Simulation summary

With r²SCAN+rVV10//rev-vdW-DF2, we obtain for cyclo[CCHCHCHCHCH]* + O* → cyclo[CCCHCHCHCH]* + OH* on Rh(100) (remark: the same calculation in rev-vdW-DF2 missed its lab check) an activation barrier from the separately adsorbed reactants of 1.01 eV.